DFT results

| compound | symmetry | case | theory | cell volume per atom [A^3/atom] |
|---|---|---|---|---|
| Hf4SbC2As | P-6m2, No. 187 | - | r²SCAN | 16.6 |
| NbZr2C | Cmcm, No. 63 | (010) biaxial strain, ε = +3% | HSE06 | 17.2 |
| Sr4YSc7O16 | Pm, No. 6 | pressurized to 4 GPa | PBEsol | 12.2 |
| Nb8Ag | I4/mmm, No. 139 | (001) biaxial strain, ε = -0.5% | HSE06 | 17.8 |
| SrCa2Ga3 | P4/mmm | - | r2SCAN+SOC | 25.9 |
| Sc3Se | Cmcm, No. 63 | - | PET-OMAD-S (machine-learned potential) | 20.5 |
| YZnIn2 | C2/m, No. 12 | - | r²SCAN | 22.4 |
| HfV3Ga2N2 | P3m1, No. 156 | - | SevenNet-0 (machine-learned potential) | 12.9 |